Computed values

| Formula | Space group | Case | Functional | Remark | Result | experimental value |
|---|---|---|---|---|---|---|
| Cs2ZnSiTe4 | I-42m | - | r2SCAN+SOC | - | calculated band gap 1.3 eV | - |
| Heusler ZrCu2In | - | - | PET-OMAD-S (machine-learned potential) | - | energy of formation -0.3 eV/atom | - |
| ordered Hg0.5Zn0.5SnTe2 | C2/m | - | PET-MAD-S 1.6 (machine-learned potential) | - | bulk modulus 44 GPa | - |
| ScInSe2 | P63/mmc | - | r2SCAN+rVV10 | - | volume 25 Å³/atom | - |
| Cd3Hg3S4Te2 | P3m1 | - | PBEsol+D3(BJ) | doubtful: it includes the strain energy of another functional's geometry | energy of formation -0.3 eV/atom | - |
| CaMg6Sc | P-6m2 | - | r2SCAN-L | - | density of states within about 0.2 eV of the Fermi level 0.781 states/eV per atom | - |
| GaAl2BAs4 | Pmm2 | - | r²SCAN | - | density 4.420 g/cm³; mean distance to the nearest neighbour 2.279 Å; lattice constant a 3.835 Å; lattice constant b 7.720 Å; lattice constant c 5.511 Å; mean distance from the As site to its first shell of neighbours 2.325 Å | - |
| Al2O3 | Pnma | - | GGA-PBEsol | - | lowest optical phonon at the zone centre (negative if imaginary) -31.60 cm⁻¹; mean electronic relative permittivity 2.939; long-wavelength refractive index (mean over directions) 1.714 | Al2O3 (phase not stated): electronic permittivity 3.1 (from n squared), refractive index 1.761 (at 589 nm) |
| Ba2MgAu | P3m1 | - | WC | - | energy of formation -0.2 eV/atom | - |
| WMo8 | I4/mmm | under biaxial strain of +3.6% in the (100) plane | vdW-DF-cx | - | density of states within about 0.2 eV of the Fermi level 0.666 states/eV per atom | - |
| MgSe | R3m | - | DFT-LDA | - | calculated band gap 2.4 eV | MgSe (zinc blende, F-43m): band gap 4.05 eV (300 K) |
| Ba8P4SO | C2/m | - | r²SCAN | - | highest zone-centre vibration of the computed cell 345.8 cm⁻¹ | - |
| AlVO4 | F-43m | under biaxial strain of -1% in the (001) plane | HSE | - | volume 21 Å³/atom | - |
| ordered Ga0.5Al1.5NP | Pm | +3% strain applied along the [001] axis | GGA-PBEsol | - | energy relative to the unstrained cell 6.660 meV/atom; uniaxial stress, positive in tension 4.918 GPa | - |
| Ta5V | P2/m | - | AM05 | - | density of states within about 0.4 eV of the Fermi level 1.396 states/eV per atom | - |
| AlB4N5 | I-4 | under biaxial strain of +3% in the (001) plane | r²SCAN | without LO-TO splitting | top optical phonon 1006 cm-1 | - |